First-principles data

Formula & Symmetry & Theory & Computed band gap [eV] \\
\hline
YCuAg & No. 12 & HSE06 hybrid DFT & 0.0 \\